## ordered RhSb$_{0.5}$As$_{0.5}$ in Pmc2$_1$
r2SCAN meta-GGA results
permittivity at 633 nm (ε1): 7.8
permittivity at 633 nm (ε2): 22

## HfMoN in P4/nmm
r2SCAN meta-GGA results
absorption of a small sphere in water (400 to 700 nm): 11 μm²/μm³
absorption of a small sphere in water (700 to 1350 nm): 6.8 μm²/μm³

## Np(BF$_4$)$_3$ in P6$_3$/m
HSE06 hybrid DFT results
calculated band gap: 4.25 eV

## Mg$_3$Cu$_2$Ga$_4$ in C2/m
r2SCAN meta-GGA results
permittivity at 633 nm (ε1): -3.5
permittivity at 633 nm (ε2): 24